[PBE+D3(BJ)] monoclinic S2Sb2Te [Cm] (remark: doubtful): direction-averaged hole mass m_h (harmonic mean) = 0.214 m0
[PBE+D3(BJ)] InTe [P-6m2] (remark: doubtful: the gap is so narrow that the bands may be inverted): direction-averaged hole mass m_h (harmonic mean) = 0.076 m0 [lab value: InTe (tetragonal, I4/mcm): hole mass 0.26 m_e]
[LDA] rhombohedral Cl18GePb3Si2 [R32]: direction-averaged hole mass m_h (harmonic mean) = 3.001 m0
[rev-vdW-DF2] monoclinic Ge2Se3Sn2Te [Pm]: direction-averaged hole mass m_h (harmonic mean) = 0.275 m0
[PBEsol] Ba2N2C2S2ICl [Pm] (remark: doubtful): direction-averaged hole mass m_h (harmonic mean) = 1.197 m0
[r²SCAN] tetragonal Mg2O6SnZr [I4/m] (remark: doubtful): direction-averaged hole mass m_h (harmonic mean) = 1.548 m0
[PBE] monoclinic Ga2InN6Y3 [Cm]: direction-averaged hole mass m_h (harmonic mean) = 0.656 m0
[PBE] monoclinic Br3ClIn4 [Cm]: direction-averaged hole mass m_h (harmonic mean) = 0.423 m0, VRH shear modulus G = 5.52 GPa, Hill-averaged Young's modulus = 14.10 GPa, highest Γ-point phonon frequency of the simulation cell = 119.0 cm-1, mixing enthalpy with respect to Cmcm InBr and Cmcm InCl = 2.637 meV/atom, polycrystalline Poisson's ratio ν (Hill average) = 0.279
[LDA] orthorhombic MoSe4W [Pmmn], freestanding sheet, 2 ML: direction-averaged hole mass m_h (harmonic mean) = 1.377 m0
[LDA] CdAlGaTe4 [I-4]: direction-averaged hole mass m_h (harmonic mean) = 0.244 m0, VRH shear modulus G = 19.32 GPa, Hill-averaged Young's modulus = 48.92 GPa, C11 = 49.97 GPa, C12 = 22.19 GPa, C13 = 29.23 GPa
[PBE] monoclinic C2Li3NaO6 [C2/m] (remark: doubtful): direction-averaged hole mass m_h (harmonic mean) = 2.716 m0
[r²SCAN] tetragonal Mg2O4Zr [I-42d]: direction-averaged hole mass m_h (harmonic mean) = 1.687 m0
[r²SCAN] tetragonal AlCdInTe4 [I-4]: direction-averaged hole mass m_h (harmonic mean) = 0.307 m0
[BLYP] rhombohedral KO3Ta [R-3]: direction-averaged hole mass m_h (harmonic mean) = 2.977 m0
[PBEsol] Ga4C3 [R-3m] (remark: doubtful: the gap is so narrow that the bands may be inverted): direction-averaged hole mass m_h (harmonic mean) = 0.365 m0
[PBE] rhombohedral Bi4Ge3O14Sn [R-3m]: direction-averaged hole mass m_h (harmonic mean) = 2.468 m0